Computed values

MgPbSnSe3 (P3m1); PET-OMAD-S (machine-learned potential); compression modulus: 53 GPa
Ca4Cu3AgCo2O4S4 (C222); MACE-MPA-0 (machine-learned potential) (remark: doubtful: it relaxed to a cell whose proportions differ from the given one's by over 8%); compression modulus: 81 GPa
BaRhPd2Ga4 (R-3m); PBEsol; compression modulus: 84 GPa
Zr4TiPt (Amm2); PET-OMat-S (machine-learned potential); compression modulus: 105 GPa
CaPtGe (P21/c); PET-OMAD-S (machine-learned potential); compression modulus: 66 GPa
Ba4SbI5 (C2/m); PBEsol; compression modulus: 8 GPa
Ca2La2InSnGe4 (P2/m); SevenNet-l3i5 (machine-learned potential); compression modulus: 53 GPa
InB2As3 (Imm2); PBEsol (remark: doubtful: it relaxed to a cell whose proportions differ from the given one's by over 8%); compression modulus: 99 GPa
Be8Se7O (P3m1); PBEsol; compression modulus: 87 GPa
Ti2CAs (P63/mmc); PET-MAD-S 1.6 (machine-learned potential); compression modulus: 158 GPa
Zr2Rh2SbAs (P-4m2); HSE06; compression modulus: 159 GPa
Ga4SiGeSe2 (I-4); PBEsol; compression modulus: 61 GPa
Ba3Au3In6SiGe2 (Fmm2); PET-OMat-S (machine-learned potential); compression modulus: 49 GPa
Ti5Mn4Fe (P4/mmm); PBEsol; compression modulus: 168 GPa
FrKCl2 (R-3m); PBEsol+SOC; compression modulus: 16 GPa
NbCrB8 (C2/m); PET-OMat-S (machine-learned potential); compression modulus: 247 GPa